DFT results

Calculations on Zr₂IrGa₂ [P4/mnc] with r²SCAN yield a quadrupole coupling size (Ir) of 110 MHz and a highest NQR line (Ir) of 55.2 MHz.
Calculations on SrAuZn₂Sn [I4mm] with r²SCAN yield a quadrupole coupling size (Au) of 50.0 MHz and a highest NQR line (Au) of 25.0 MHz.